First-principles data

Calculations on orthorhombic Rb₂CuTaTe₄ (rubidium copper tantalum telluride) (Fddd) with r²SCAN yield a density of 5.08 g/cm^3, a formation energy ΔEcp relative to the most competing phases of -1 meV per atom and an E_coh of 3.59 eV atom⁻¹.

Calculations on orthorhombic Ti-Pd-Pb compound TiPdPb (Pnma) with GGA-PBEsol yield a density of 9.97 g/cm^3, a formation energy ΔEcp relative to the most competing phases of 79 meV per atom and a Fermi-level density of states of 0.13 per eV per atom.

With r²SCAN, we obtain for Sc2CF2 (P-3m1) a density of 3.70 g/cm^3, a formation energy ΔEcp relative to the most competing phases of -63 meV per atom and an E_coh of 6.18 eV atom⁻¹.

Calculations on Cs3CuO3 (P-1) with r²SCAN yield a density of 5.31 g/cm^3, a formation energy ΔEcp relative to the most competing phases of 10 meV per atom and an E_coh of 3.22 eV atom⁻¹.

Calculations on cubic Zr-Ti-Os compound ZrTiOs₂ (Fm3̄m) with r²SCAN yield a density of 13.39 g/cm^3, a formation energy ΔEcp relative to the most competing phases of 64 meV per atom, an E_coh of 7.31 eV atom⁻¹ and a Fermi-level density of states of 0.15 per eV per atom.

With r²SCAN, we obtain for cubic CdIr₂O₄ (cadmium iridium oxide) (Fd3̄m) a density of 10.56 g/cm^3, a formation energy ΔEcp relative to the most competing phases of 178 meV per atom and an E_coh of 4.60 eV atom⁻¹.

With r²SCAN, we obtain for TcNi (Pmma) a density of 10.61 g/cm^3, a formation energy ΔEcp relative to the most competing phases of 51 meV per atom, an E_coh of 5.48 eV atom⁻¹ and a Fermi-level density of states of 1.00 per eV per atom.

With GGA-PBEsol, we obtain for orthorhombic LiNbB₄ (lithium niobium boride) (Immm) a density of 4.50 g/cm^3, a formation energy ΔEcp relative to the most competing phases of 78 meV per atom and a Fermi-level density of states of 0.21 per eV per atom.

With r²SCAN, we obtain for CaSn2As2 (R-3m) a density of 5.37 g/cm^3, a formation energy ΔEcp relative to the most competing phases of -43 meV per atom and a Fermi-level density of states of 0.06 per eV per atom.

Calculations on trigonal PbSi₂SrTe₆Tl₂ (P3̄1c) with r2SCAN+rVV10 yield a density of 5.89 g/cm^3, a formation energy ΔEcp relative to the most competing phases of 15 meV per atom and an E_coh of 3.42 eV atom⁻¹.

With r2SCAN+rVV10, we obtain for orthorhombic Ba-Ag-Bi compound Ba₂AgBi (Amm2) a density of 6.38 g/cm^3, a formation energy ΔEcp relative to the most competing phases of 106 meV per atom, an E_coh of 3.27 eV atom⁻¹ and a Fermi-level density of states of 0.08 per eV per atom.

With r2SCAN+rVV10, we obtain for tetragonal CsLiZn₂Te₃ (cesium lithium zinc telluride) (P4₂/mmc) a density of 4.95 g/cm^3, a formation energy ΔEcp relative to the most competing phases of 78 meV per atom and an E_coh of 2.72 eV atom⁻¹.

Calculations on tetragonal ZnCrTe₂ (zinc chromium telluride) (I4̄2d) with r²SCAN yield a density of 5.24 g/cm^3, a formation energy ΔEcp relative to the most competing phases of 140 meV per atom, an E_coh of 2.72 eV atom⁻¹ and a Fermi-level density of states of 0.36 per eV per atom.

With r²SCAN, we obtain for tetragonal SrAg₂Si₂ (strontium silver silicide) (I4/mmm) a density of 5.91 g/cm^3, a formation energy ΔEcp relative to the most competing phases of 9 meV per atom, an E_coh of 3.68 eV atom⁻¹ and a Fermi-level density of states of 0.28 per eV per atom. In the lab, it shows a density of 5.94 g/cm³ (ThCr2Si2 type, X-ray density, X-ray diffraction).

With r²SCAN, we obtain for zincblende BeO a density of 3.04 g/cm^3, a formation energy ΔEcp relative to the most competing phases of 7 meV per atom and an E_coh of 6.29 eV atom⁻¹. Experimentally, BeO (P63mc) has a density of 3.01 g/cm³ (theoretical density) and a cohesive energy of 280.55 kcal/mol (single crystal, atomization enthalpy at 298.15 K).

With r²SCAN, we obtain for LaGeSbO6 (P312) a density of 5.97 g/cm^3, a formation energy ΔEcp relative to the most competing phases of -37 meV per atom and an E_coh of 5.41 eV atom⁻¹.